Calculated properties

According to PET-MAD-S 1.6 (machine-learned potential), wurtzite MgTe (space group P63mc) (-1% uniaxial strain along [11-20]) has a lowest optical phonon at the zone centre (negative if imaginary) of 37.12 cm⁻¹.